r²SCAN gives Y3MgSn2 (P-4m2, No. 115) a ΔHf of -0.7 eV/atom. HSEsol predicts that Rb2PuCl6 (Fm-3m) has a computed VBM–CBM gap of 3.2 eV. r²SCAN gives Hf3PtC2 (P63/mmc) a volume of 15 Å3/atom. r²SCAN predicts that MnCo2As (Fm-3m, No. 225) has a mass per unit volume of 8.73 g/cm^3, an E_compound − E_competing phases of 60 meV/atom, a cohesive energy Ec of 4.06 eV/atom and a DOS(EF) of 0.28 per eV per atom. diffusion Monte Carlo on cohesion (with LDA's fixed nodes, against r2SCAN+rVV10) predicts that B3 BeTe has a cohesive energy correction ΔE_coh from diffusion quantum Monte Carlo of -0.25 eV/atom. r2SCAN+rVV10 predicts that Zr2SnO6 (P321, No. 150) has a net magnetization of 0.0 μB/atom. r2SCAN+rVV10 gives KNbO2 (P63/mmc, No. 194) a mass per unit volume of 5.45 g/cm^3, an E_compound − E_competing phases of -8 meV/atom and a cohesive energy Ec of 5.73 eV/atom. r²SCAN gives MoGa2As4 (P-6m2, No. 187) a computed VBM–CBM gap of 0.2 eV. r2SCAN+DMFT at 600 K with a fixed double counting, paramagnetic predicts that Ti4Mn2C5As (P63/mmc) (double counting: fixed, bands: r2scan, kelvin: 600) has a DMFT-calculated electronic gap of the paramagnet of 0.0 eV, a largest long-lived local moment along one axis in paramagnetic DMFT of 0.70 Bohr magnetons and a largest instantaneous local magnetic moment along one axis from DMFT of 2.01 Bohr magnetons. r²SCAN gives Y2CoTi2N5 (C2/m, No. 12) a mass per unit volume of 4.91 g/cm^3, an E_compound − E_competing phases of 164 meV/atom and a cohesive energy Ec of 6.06 eV/atom. r2SCAN+rVV10 predicts that WNi3P4 (P-6m2) has a computed VBM–CBM gap of 0.0 eV. r²SCAN predicts that Ba2GaSbO6 (Fm-3m, No. 225) has a volume of 13 Å3/atom. r2SCAN+rVV10 predicts that Bi2CuInO6 (P-1, No. 2) has a mass per unit volume of 8.87 g/cm^3 and a cohesive energy Ec of 4.18 eV/atom. r2SCAN+rVV10 gives AsTeO4Br (P4/n) a ΔHf of -1.0 eV/atom. r²SCAN predicts that Cr3MnB8 (R-3m, No. 166) has a bulk modulus B of 252 GPa. r2SCAN+rVV10 predicts that AgInO(AsO4) (P-1, No. 2) has a volume of 13 Å3/atom. HSE06 gives HfZrO4 (P-4m2) a computed direct band gap of 6.06 eV, a computed band gap including spin-orbit coupling of 5.97 eV, a mass per unit volume of 8.32 g/cm^3 and an E_compound − E_competing phases of 42 meV/atom. r²SCAN predicts that VCo3 (Pm-3m, No. 221) has a highest magnetic moment on any atom of 1.13 Bohr magnetons, a magnetization of 0.50 T and a magnitude of the spin polarization at the Fermi level of 93 %. r2SCAN+U predicts that Y2NiSiO6 (Pca21, No. 29) has a net magnetization of 0.0 μB/atom. r2SCAN+U gives Ba3Ni2O5 (Cmme, No. 67) a net magnetization of 0.0 μB/atom. HSE06 predicts that InBH4 (Cmcm) has a computed direct band gap of 3.49 eV. r²SCAN predicts that the SrNi5P3(130) surface (Cmcm, No. 63) (without spin polarization) has an electron work function of 3.9 eV. r²SCAN predicts that Ti2FeNi3ZnSn (R3m) has a volume of 13 Å3/atom. r2SCAN+rVV10 predicts that Zn2AuSbO6 (Cc, No. 9) has a ΔHf of -1.3 eV/atom.